First-principles data

hydroxylated (101) face of α-cristobalite SiO$_2$ with 4.9 OH nm⁻² present as single silanols, band of the Si-O stretch of OH bonded to Si (mixed with the bend of OH bonded to Si; motion of the slab's own bonds; the lower in wavenumber of 2 such; 2 modes per cell) at the reacting site before the step B-O-H* + Hf(NMe2)4 → B-O-Hf(NMe2)3* + HNMe2 (earlier: BCl3 binds at O-H and loses Cl as HCl, then H2O replaces the grafted group's Cl with OH, releasing HCl (twice)), 1.6 nm² surface cell
functional: PBEsol
remark: not checked against measurements; rough, from few k-points
integrated IR absorption intensity per cell, summed over both in-plane polarisations: 71 km/mol

β-Si$_3$N$_4$(0001) surface terminated with 6.0 NH$_2$ and 6.0 NH per nm², band of the bend of NH bonded to two Si (the 3rd highest in wavenumber of 3 such; one mode per cell) at the reacting site after the step N-H* + HfI4 → N-HfI3* + HI, 1.5 nm² surface cell
functional: r²SCAN+rVV10
remark: not checked against measurements; the product may have lower forms
IR intensity per cell with the field normal to the surface: 1.2 km/mol

otherwise hydrogen-covered silicon (110) face, band of the Si-H stretch of SiH2 bonded to Cl and Ge (the lower in wavenumber of 2 such; one mode per cell) at the reacting site after the step SiH2Cl2(g) → SiH2Cl* + Cl* (at two bonded surface atoms (bare Si and bare Ge)), 1.3 nm² surface cell
functional: r²SCAN+rVV10
remark: not checked against measurements; the product may have lower forms
IR intensity per cell with the field normal to the surface: 9.5 km/mol

bare Ru(0001), band of the symmetric C-H stretch of CH2 bonded to N and Ru (mixed with the symmetric C-H stretch of CH3 bonded to N; one mode per cell) at the reacting site after the step NMe2* → MeN=CH2* + H* (earlier: NMe2 is adsorbed alone), 1.0 nm² cell
functional: PBEsol
remark: not checked against measurements; the product may have lower forms
IR intensity per cell with the field normal to the surface: 7.1 km/mol

hydroxylated α-Al2O3(0001), with 15.3 bridging OH per nm², band of the symmetric C-H stretch of CH2 bonded to two C (one mode per cell) at the reacting site after the step O-H* + Ru(EtCp)2 → O-Ru(EtCp)* + EtCpH, 1.4 nm² cell
functional: r²SCAN+rVV10
remark: not checked against measurements; the product may have lower forms
IR intensity per cell with the field normal to the surface: 4.6 km/mol

amorphous InGaZnO$_4$ with a surface OH density of 6.9 nm⁻², band of the bend of OH bonded to Ga and Hf (the lower in wavenumber of 2 such; one mode per cell) at the reacting site after the step O-HfCl3* + H2O → O-HfCl2(OH)* + HCl (earlier: HfCl4 binds at O-H and loses Cl as HCl), 1.2 nm² surface cell
functional: rev-vdW-DF2
remark: not checked against measurements; one small patch, and a learned potential made the glass; other bonds also changed, which the equation doesn't show; the product may have lower forms
IR intensity per cell with the field normal to the surface: 0.5 km/mol